## Nb4FeSe8 in C2/m, no. 12, isolated sheet, N = 2 layers
PBE+D3(BJ) results
remark: doubtful
energy of cleavage: 0.62 J/m2

## In3Ga2AlP6 in P3m1, no. 156, neutral vacancy on the gallium sublattice (V_Ga) (site 1 of 2), calculated in a cell of 36 atoms
GGA-PBE results
remark: doubtful: the moment doesn't fit the electron count, so bands are partly filled on this k-mesh
cell spin magnetic moment: 1.225 μB
largest local magnetic moment (spin contribution): 0.189 μB

## PtPdGe2 in Pmc2_1, no. 26
BLYP results
density of states N(E) averaged over approximately EF ± 0.2 eV: 0.244 states/eV per atom

## nickel(II) bromide, sulfur on the bromine site (S_Br) in a sheet, on 1 of 24 sublattice sites
HSE06 results
remark: doubtful: the run may have ended in a false, metastable or unconverged electronic or spin state
ionisation energy: 7.06 eV

## NbSiC2 in P6_3mc, no. 186, (10-10) surface, 5.5 Å thick
r²SCAN results
density of states N(E) averaged over approximately EF ± 0.2 eV: 0.429 states/eV per atom

## arsenic selenide in C2/m, no. 12
rev-vdW-DF2 results
remark: doubtful: it includes the strain energy of another functional's geometry
formation energy per atom: -0.12 eV per atom
observed: As2Se3 (phase not stated): formation enthalpy = -24.5 kcal/mol (298 K)

## BaAl4 in I4/mmm, no. 139
PET-OMat-S (machine-learned potential) results
V/N: 23.8 Å^3/atom

## rock-salt AgCl in Fm-3m, (110) surface, 9.6 Å film
rSCAN results
CBM depth below vacuum: 4.33 eV
observed: AgCl (Fm-3m): electron affinity = 3 eV

## Nb3As3IBr2 in Cm, no. 8
MACE-MPA-0 (machine-learned potential) results
remark: doubtful: the cell and its end members may not have kept one structure
excess enthalpy over a mechanical mixture of Cm NbAsI and Cm NbAsBr: 31.16 meV atom⁻¹

## R8 germanium, (10-10) surface, 9.4 Å thick hydrogen-passivated film
GGA-PBE results
surface energy γ relative to the bulk crystal and gas-phase H2: 0.350 J/m2

## PdNiGe2 in Pmn2_1, no. 31, (100) surface, 3.5 Å thick
GGA-PBE results
remark: doubtful: it includes the strain energy of another functional's geometry
γ_surf: 1.07 J/m2

## BeSnAs2 in R3m, no. 160
SCAN results
remark: doubtful: the gap is so narrow that the bands may be inverted
hole conductivity effective mass (directional harmonic mean): 0.078 mₑ